Simulation summary

crystal; symmetry; system; method; density of states within about 0.4 eV of the Fermi level [states/eV per atom]
hexagonal CrRu3; #194; -; MS0; 1.003
rhombohedral Sc7Cl12; #148; Zr_Sc (6-fold site), 1 out of 14; vdW-DF-cx; 0.672